r²SCAN predicts that a cubic spinel zinc thioaluminate(111) slab has a surface energy γ of 0.72 J m⁻².
r²SCAN gives Nb8Si11As5 [Pmm2] a formation energy from the elements of -0.56 eV/atom.
r²SCAN predicts that Sc2GeO5 [Cmcm] (remark: without LO-TO splitting) has a top zone-centre optical mode of 783 cm^-1.
r2SCAN+rVV10 predicts that tetragonal Ba1 P2 Si1 [I-42d] has a bulk modulus K of 60 GPa.